TaAlN2(11-20) (space group P3m1, No. 156), 7.8 Å film by HSE -> electronic density of states near the Fermi level (within about 0.2 eV) 0.246 states/eV per atom
Ta3NbW8 (space group Cm, No. 8) by GGA-PBEsol -> longitudinal sound speed in the polycrystalline material 5.029 km/s, shear sound speed (polycrystalline) 2.683 km/s, elastic-constant Debye temperature TD 352.4 K
Nb2Co3Zn2(10-11) (space group R-3m, No. 166), 10.7 Å film by r²SCAN -> magnetization M 0.2 μB per atom
NbAu(100) (space group Cmme, No. 67), 3.6 Å film by r2SCAN+D3(BJ) -> calculated band-gap energy 0.0 eV